{"compound": "Pt₈Fe₂Mo", "space_group": "C2/m, No. 12", "method": "r2SCAN + spin-orbit coupling", "orbital moments (spins along b, Mo) [μB]": -0.048, "orbital moments (spins along b, Fe) [μB]": 0.072, "orbital moments (spins along [−0.64 0 1], Mo) [μB]": -0.048, "orbital moments (spins along [−0.64 0 1], Fe) [μB]": 0.063}
{"compound": "Rh₃Mn₂Ti", "space_group": "P4/mmm, No. 123", "method": "r2SCAN + spin-orbit coupling", "orbital moments (spins along c, Mn) [μB]": 0.013, "orbital moments (spins along a, Mn) [μB]": 0.018}